{"formula": "Sr3Pd3Sb", "sg": "Cmcm, #63", "xc": "DFT-r2SCAN", "field gradient Vzz (Sb) [×10²¹ V/m²]": -14.7, "field gradient's asymmetry (Sb)": 0.09, "quadrupole coupling size (Sb) [MHz]": 193, "highest NQR line (Sb) [MHz]": 57.7}
{"formula": "HfCu2Au", "sg": "Pmmn, #59", "xc": "DFT-r2SCAN", "plasma frequency [eV]": 4.16, "rms Fermi velocity [×10⁵ m/s]": 4.54, "resistivity times mean free path [×10⁻¹⁶ Ω m²]": 14.0, "lowest plasma frequency [eV]": 3.58, "highest plasma frequency [eV]": 4.72, "resistivity times mean free path along best axis [×10⁻¹⁶ Ω m²]": 10.8}
{"formula": "Ca3Ni2P3", "sg": "Cmcm", "xc": "DFT-r2SCAN", "interband ε2 (0.5 eV)": 31, "interband ε2 (0.75 eV)": 9.8, "interband ε2 (1 eV)": 6.9, "interband ε2 (1.25 eV)": 7.0, "interband ε2 (1.5 eV)": 13, "interband ε2 (2 eV)": 6.2}
{"formula": "Sr2HgBiP", "sg": "P21/m", "xc": "r2SCAN+rVV10", "colour CIELAB (L*)": 71, "colour CIELAB (a*)": 0.00, "colour CIELAB (b*)": 3, "colour CIELAB (C*)": 3}
{"formula": "CaMnO2Cl", "sg": "C2/m, #12", "xc": "r2SCAN+U", "quadrupole coupling size (Mn) [MHz]": 20.8, "highest NQR line (Mn) [MHz]": 6.25, "field gradient Vzz (Cl) [×10²¹ V/m²]": -2.01, "field gradient's asymmetry (Cl)": 0.76, "quadrupole coupling size (Cl) [MHz]": 3.97, "highest NQR line (Cl) [MHz]": 2.17}
{"formula": "Hf9Mo4Ni", "sg": "P63/mmc", "xc": "DFT-r2SCAN", "states at the Fermi level per eV per atom of its element (Hf 5d)": 0.71, "states at the Fermi level per eV per atom of its element (Mo 4d)": 0.77, "states at the Fermi level per eV per atom of its element (Ni 3d)": 0.30}
{"formula": "ScPS4 (scandium thiophosphate)", "sg": "P-1, #2", "xc": "r2SCAN+rVV10", "energy above hull [meV/atom]": 0.0, "cohesive energy [eV/atom]": 4.44, "density [g/cm³]": 2.57}
{"formula": "NbNi14Si", "sg": "P4/mmm", "xc": "DFT-r2SCAN", "electrons per atom (filled shells, Nb 4d)": 4.4, "band centre from the Fermi level (filled shells, Nb 4d) [eV]": -3.58, "electrons per atom (filled shells, Ni 3d)": 8.8, "band centre from the Fermi level (filled shells, Ni 3d) [eV]": -2.23, "electrons per atom (filled shells, Si 3p)": 3.1, "band centre from the Fermi level (filled shells, Si 3p) [eV]": -5.04}
{"formula": "MgFeGe2O6", "sg": "C2/c, #15", "xc": "r2SCAN+U", "formation energy [eV/atom]": -2.1}
{"formula": "Ca2B6O11 (dicalcium hexaborate)", "sg": "P21/c, #14", "xc": "DFT-r2SCAN", "hole mass (at 2° from c) [m_e]": 1.6, "hole mass (at 2° from the normal to the bc plane) [m_e]": 19, "hole mass (along b) [m_e]": 28}
{"formula": "V4GaC2Sb", "sg": "P-6m2, #187", "xc": "DFT-r2SCAN", "field gradient Vzz (Ga) [×10²¹ V/m²]": -13.5, "field gradient's asymmetry (Ga)": 0.00, "quadrupole coupling size (Ga) [MHz]": 55.7, "highest NQR line (Ga) [MHz]": 27.9, "field gradient Vzz (C) [×10²¹ V/m²]": 0.17, "field gradient's asymmetry (C)": 0.00}
{"formula": "NiNpMoO6", "sg": "P-31c, #163", "xc": "r2SCAN+U", "site moments (Ni) [μB]": -1.65, "site moments (Np) [μB]": 1.30, "site moments (Mo) [μB]": 1.05, "site moments (O) [μB]": -0.10}
{"formula": "C20H22O4", "sg": "C2", "xc": "r2SCAN+rVV10", "electron density of states mass [m_e]": 9.8, "effective density of conduction states at 300 K [per cm³]": 7.7e+20, "distance to the next conduction band [eV]": 0.28, "hole mass [m_e]": 6.3, "hole density of states mass [m_e]": 9.0, "effective density of valence states at 300 K [per cm³]": 6.7e+20}
{"formula": "Mn2CrGe", "sg": "F-43m, #216", "xc": "r2SCAN with spin–orbit coupling", "spin magnetisation [T]": 0.75}
{"formula": "CaGa2Bi", "sg": "P4/mmm, #123", "xc": "DFT-r2SCAN", "unscreened plasma energy of free electrons [eV]": 6.68, "least unscreened plasma energy over polarisations [eV]": 6.39, "lowest plasmon [eV]": 12.49, "plasmonic quality −ε1/ε2 at 633 nm": 0.89, "sunlight absorbed by an opaque piece [%]": 22, "daylight through a 10 nm film [%]": 19}
{"formula": "Li2SrPbSb2", "sg": "P-3m1, #164", "xc": "r2SCAN+rVV10", "formation energy [eV/atom]": -0.8}
{"formula": "NiCuSn2", "sg": "P-3m1", "xc": "DFT-r2SCAN", "mean Bader charge (Ni) [e]": -0.46, "mean Bader charge (Cu) [e]": -0.25, "mean Bader charge (Sn) [e]": 0.36}
{"formula": "CrI2", "sg": "C2/m", "xc": "r2SCAN+U+rVV10", "quadrupole coupling size (I) [MHz]": 317, "highest NQR line (I) [MHz]": 93.0}
{"formula": "ScNb2C2", "sg": "C2/c, #15", "xc": "DFT-r2SCAN", "plasma frequency [eV]": 2.80, "rms Fermi velocity [×10⁵ m/s]": 3.38, "resistivity times mean free path [×10⁻¹⁶ Ω m²]": 23.0, "lowest plasma frequency [eV]": 2.21, "highest plasma frequency [eV]": 3.70, "resistivity times mean free path along best axis [×10⁻¹⁶ Ω m²]": 14.1}
{"formula": "RbBC4N4", "sg": "I41/a", "xc": "DFT-r2SCAN", "electrons per atom (filled shells, N 2p)": 3.5, "band centre from the valence band top (filled shells, N 2p) [eV]": -0.85}
{"formula": "FePCl8", "sg": "Pbcm, #57", "xc": "DFT-HSE06", "calculated band gap [eV]": 3.8}
{"formula": "Sm2Co(SO4)2(TeO3)2", "sg": "P-1, #2", "xc": "r2SCAN+U shifted to the HSE06 gap", "remark": "4f levels left out", "onset of direct absorption at 1 per μm [eV]": 5.13, "calculated onset above band gap [eV]": 0.45, "onset of direct absorption at 10 per μm [eV]": 5.97, "direct absorption at 589 nm [per μm]": 0.00, "efficiency of an ideal solar cell 0.5 μm thick by direct absorption [%]": 0.0}
{"formula": "CaAg2HgCl6", "sg": "R3, #146", "xc": "r2SCAN+rVV10", "electron density of states mass [m_e]": 0.49, "effective density of conduction states at 300 K [per cm³]": 8.6e+18, "distance to the next conduction band [eV]": 2.09, "hole mass [m_e]": 2.5, "hole density of states mass [m_e]": 7.6, "effective density of valence states at 300 K [per cm³]": 5.2e+20}
{"formula": "ZnCrPa2O8", "sg": "C2/m, #12", "xc": "r2SCAN shifted to the HSE06 gap", "calculated onset above band gap [eV]": 0.12, "onset of direct absorption at 10 per μm [eV]": 3.16, "direct absorption at 589 nm [per μm]": 0.00, "efficiency of an ideal solar cell 0.5 μm thick by direct absorption [%]": 10.7}
{"formula": "Ta2Co3P", "sg": "P63/mmc, #194", "xc": "DFT-r2SCAN", "reflectance (450 nm) [%]": 51, "reflectance (550 nm) [%]": 51, "reflectance (633 nm) [%]": 59, "reflectance (650 nm) [%]": 60}
{"formula": "Na2SnGeBr6", "sg": "R3", "xc": "DFT-HSE06", "calculated band gap [eV]": 3.1}
{"formula": "K4CePr3S8", "sg": "R-3m", "xc": "r2SCAN+rVV10", "electron mass (in the ab plane) [m_e]": 0.62, "electron mass (along c) [m_e]": 0.76}
{"formula": "ZrSeSBr2", "sg": "P-1, #2", "xc": "r2SCAN+rVV10", "nearest neighbours (Se–S) [Å]": 2.20, "nearest neighbours (Zr–S) [Å]": 2.58, "nearest neighbours (Zr–Br) [Å]": 2.71}
{"formula": "Ba4CrPa3O12", "sg": "Im-3m, #229", "xc": "DFT-r2SCAN", "shear modulus [GPa]": 65.2, "Young's modulus [GPa]": 168, "Poisson ratio": 0.29, "density [g/cm³]": 7.51, "hydrostatic bulk modulus [GPa]": 133, "universal anisotropy index": 0.23}
{"formula": "Zr4NbRu5", "sg": "P4/mmm, #123", "xc": "DFT-r2SCAN", "mean Bader basin volume (Zr) [Å³]": 12.9, "mean Bader basin volume (Nb) [Å³]": 13.7, "mean Bader basin volume (Ru) [Å³]": 20.8}
{"formula": "SrAg3Ni4O12", "sg": "Im-3, #204", "xc": "r2SCAN+U", "formation energy [eV/atom]": -0.9}
{"formula": "Y3Rh3InSn2", "sg": "Amm2, #38", "xc": "DFT-r2SCAN", "volume [Å³/atom]": 21}